Calculated properties

We ran PBEsol on HSE06 geometries on Hf on La's site next to a vacancy of La in hexagonal La2O3 (P-3m1) (charge -3, spin 1/2, about C1 symmetry, nucleus: La with 7 O at 2.32 to 2.90 Å, 3.75 Å from the atom with the most spin) (remark: not fully relaxed; probably depends on the cell's size; the isotropic part lacks core polarization) and found that its isotropic part of the ¹³⁹La hyperfine tensor is 40.3 MHz and its b(¹³⁹La) (A∥ = a_iso + 2b) is 5.59 MHz.